First-principles data

Q: What does r2SCAN + T-matrix and Boltzmann transport give for Be on Si's site in 4H-SiC in P63mc (4H polytype, hexagonal (h) Si site, charge -2, no free-carrier scattering, 1e20 defects/cm³, 300 K, relaxation-time approximation) (remark: this method missed its lab check on dopants that give free carriers; the defect's scattering is probably a little low; the change in the bonds probably reaches beyond the atoms calculated)?
A: The phonon frequency f_50 at 50% of the accumulated κ_ph is 4.3 THz and the mean free path below which phonons carry 50% of the heat is 950 nm.